Simulation summary

## triclinic CaGe₂O₅, selenium substitutional on oxygen (site 3 of 5), 10% Se substitution
HISS results
calculated widest gap near the Fermi level: 4.231 eV
calculated gap between filled and empty levels: 4.231 eV

## rhombohedral Ta₃SrO₆ (R3m, #160)
r2SCAN+SOC results
density of states within about 0.4 eV of the Fermi level: 0.390 states/eV per atom

## rhombohedral GaAg₂Ca (R3̄m, #166), (101̄0)-oriented surface, 7.8 Å slab
HISS results
remark: doubtful: it includes the strain energy of another functional's geometry
surface energy: 0.79 J/m2

## rhombohedral CoTeS₂ (R3̄m, #166)
MACE-MPA-0 (machine-learned potential) results
elastic constant C44: 1.60 GPa
Poisson's ratio (Hill average): 0.423

## hexagonal NiMn₃ (P6₃/mmc, #194)
MEAM (force field) results
lowest optical phonon at the zone centre (negative if imaginary): 116.9 cm⁻¹

## AlAuTa₂, (110) film, approx. thickness 8 Å, Sn instead of the outermost Al
WC results
density of states within about 0.2 eV of the Fermi level: 0.582 states/eV per atom

## BaSrNiF6 (P3m1)
rev-vdW-DF2+SOC results
magnetic moment: 0.22 μB/atom

## rhombohedral GaBPAs (R3m, #160), neutral antisite boron on the arsenic sublattice, -1.2% biaxial strain in the (0001) plane of the ordered structure, 28-atom supercell
GGA-PBEsol results
mean outward shift of the defect site's first shell of neighbours: -0.306 Å
largest shift of a host atom: 0.409 Å

## HfZrTi6Mn4 (I4/mmm)
r²SCAN results
formation energy: -0.03 eV/atom

## tetragonal NiTiZr₂ (P4mm, #99), (110)-oriented surface, 4.4 Å slab
EAM (force field) results
surface energy: 1.66 J/m2

## NaLiY2F8 (Cmcm), O substituting for F (next to 1 Na and 2 Y), 1 in 16
r²SCAN results
substitution energy: 4.19 eV

## cubic PdRhYCa (F4̄3m, #216), neutral missing calcium atom, relative to the pure elements, supercell of 32 atoms
r²SCAN results
formation energy: 2.71 eV